1. Cs$_{2}$LiMoF$_{6}$ (Fm-3m): PBEsol magnetization M 0.30 μB per atom
2. ScSb3Se4Te2 (R3m), +0.5% biaxial strain in the (0001) plane: LDA E$_{strained}$ − E$_{unstrained}$ 0.393 meV atom⁻¹, average of the two in-plane principal stresses (tension taken as positive) 0.470 GPa